Simulation summary

We ran r²SCAN on HSE06 geometries on the C_{O}–v_{O} pair in ferroelectric orthorhombic hafnium dioxide (charge +1, spin 1/2, on the O site with 4 Hf at a mean 2.18 Å and the O site with 4 Hf at a mean 2.18 Å, about C1 symmetry, nucleus: Hf with 7 O at 2.02 to 2.25 Å, 4.45 Å from the atom with the most spin) (remark: this charge is never the stable one; the electron may be partly the host's own) and found that its Voronoi spin population of the atom is 0.007 electrons.